r²SCAN+rVV10 predicts that the reaction N-SiH(NMe2)2* + NH2 → N-SiH(NMe2)(NMeCH2)* + NH3 (hydrogen abstraction by a radical; following N-H* + SiH(NMe2)3 → N-SiH(NMe2)2* + HNMe2; the grafted Si is bonded to one NH of the surface) on NH<sub>2</sub>/NH-terminated β-Si<sub>3</sub>N<sub>4</sub>(0001) (6.0 and 6.0 nm⁻², respectively) (simulation cell of area 1.50 nm²) has a saddle-point distance R(N···H) of the bond formed in the reaction of 1.60 angstrom and a saddle-point distance R(C···H) of the bond broken in the reaction of 1.18 angstrom.